DFT results

| Compound | Symmetry | Functional | Mean distance from the Mo site to its 12 nearest neighbours [Å] |
|---|---|---|---|
| MoPtGe | P21/m | DFT-PBEsol | 2.776 |